Computed values

W(211) surface; RPBE; workfunction: 4.12 eV
amorphous In-Ga oxide (In:Ga = 1:5), Ga atom (with a share of the trapped electrons; neighbours O at 1.88, 1.91 and 2.07 Å; nearest metal In at 2.81 Å; 1.28 Å from the defect) at an O vacancy (charge 0; the missing O was bonded to 1 In and 3 Ga; nearest metals Ga at 1.3 Å, In at 2.2 Å, Ga at 2.4 Å, Ga at 3.0 Å and In at 3.5 Å); r²SCAN (remark: such values missed their lab check; a learned potential made the glass); ⁷¹Ga C_Q: 33.9 MHz; quadrupolar asymmetry parameter ηQ: 0.55
a-InGaZnO4 (cooling rate 270 K/ps), O atom (bonded to 2 In, 1 Ga and 1 Zn; 3.25 Å from the defect) at interstitial H (charge -1; as a hydroxyl; nearest metals Zn at 2.5 Å, In at 2.7 Å, Ga at 2.9 Å, In at 3.0 Å and In at 3.0 Å); r²SCAN (remark: such values missed their lab check; a learned potential made the glass; it may ionize in a larger cell; metals trap two of the electrons, and in HSE06 such forms are almost never as stable as charge +1); ¹⁷O C_Q: -2.85 MHz; quadrupolar asymmetry parameter ηQ: 0.56
surface reaction CH3C(CH)O(ads) + O(ads) → CH3C(C)O(ads) + OH(ads) on Co(0001); RPBE//rev-vdW-DF2 (remark: not checked against measurements); surface reaction energy ΔE, each adsorbate in its own cell: 0.36 eV
intermediate of the gas-phase ligand exchange Ta((CH3)3CN)(N(CH3)2)3 + AlH3 → TaH((CH3)3CN)(N(CH3)2)2 + AlH2(N(CH3)2), spin multiplicity 1, containing both the breaking and the forming bonds; PW6B95-D3(BJ)//ωB97X-D3(BJ) (remark: not checked against measurements); enthalpy relative to the separated reactants at 298 K: -156.6 kJ mol⁻¹
gas-phase reaction WCl5 + H2O → WCl4(OH) + HCl; transition-state theory on ωB97M(2)//PBE0-D3(BJ) (remark: not checked against measurements; spin-orbit coupling is treated only roughly; the barrier from the reactants' complex may be much higher); base-10 logarithm of the per-molecule reaction rate in s⁻¹ at 200 °C and p(co-reactant) = 100 Pa: 1.5; base-10 logarithm of the per-molecule reaction rate in s⁻¹ at 300 °C and p(co-reactant) = 100 Pa: 1.7; base-10 logarithm of the per-molecule reaction rate in s⁻¹ at 400 °C and p(co-reactant) = 100 Pa: 1.9
B4 zinc monoxide, carbon replacing oxygen (C_O), charge +1, spin 3/2, about C3v symmetry, nucleus: Zn with 4 O at 1.96 to 1.99 Å, 3.81 Å from the atom with the most spin, mean of 6 alike; HSE06 (remark: this charge is never the stable one); integrated spin magnetization in the atom's Voronoi volume: -0.001 electrons; integrated s spin density inside the atomic PAW sphere: -0.001 electrons; local p-channel spin population (PAW-sphere projection): -0.001 electrons
initially clean monoclinic HfO2(-111) with 0.8 O per nm² each replaced by 2 Br, surface area of 1.31 nm² per cell; HSE06//r2SCAN+rVV10; energy of the slab's highest occupied electronic state, with the vacuum level at zero: -7.46 eV; conduction band minimum of the slab relative to vacuum: -2.35 eV
cubic Cu (copper) (Fm-3m, No. 225), (111) cleavage through a layer of substitutional La on Cu sites, Γ_La = 4.52 nm⁻² (1 per 4 primitive 2D cells), cell charge q = 0, cleaved between atomic planes spaced by 2.06 Å; r²SCAN (remark: not checked against measurements; the guests by themselves already part the crystal); relaxed work of separation W_sep (both surfaces combined): 1.541 J/m^2
amorphous Ga2O3, Ga atom (bonded to 5 O; 3.70 Å from the defect) at interstitial H (charge -1; as H on metal; nearest metals Ga at 1.6 Å, Ga at 2.1 Å, Ga at 2.8 Å, Ga at 2.8 Å and Ga at 3.5 Å); LAK on r2SCAN geometries (remark: such values missed their lab check; a learned potential made the glass; usually not the lowest form at this charge); ⁷¹Ga C_Q: -24.3 MHz
interstitial O in amorphous In-Zn-O with an In/Zn atomic ratio of 5/1, Fermi energy at EC, chemical potential set by ½O2; r²SCAN (remark: a learned potential made the glass; not checked against measurements, and a related check on crystals missed); SD of E_form over sites (charge state 0): 0.23 eV; SD of E_form over sites (charge state -2): 0.30 eV
a-SiO2 slab with 4.1 surface OH per nm², reaction PhPO3H2 → C6H6O3P* + H* (by O-H scission, opening one of the surface's Si-O bonds; PhPO3H2 = phenylphosphonic acid), A = 1.45 nm² per cell; r2SCAN+rVV10 (remark: one patch of a glass that a learned potential made; the slab has a lower form); H–O separation at the saddle point for the bond that forms: 1.16 angstrom; O–Si separation at the saddle point for the bond that forms: 1.77 angstrom; dTS(O–H) of the bond cleaved in the reaction: 1.26 angstrom; dTS(O–Si) of the bond cleaved in the reaction: 1.85 angstrom; lower bound on the imaginary frequency along the reaction coordinate at the transition state: 228 cm^-1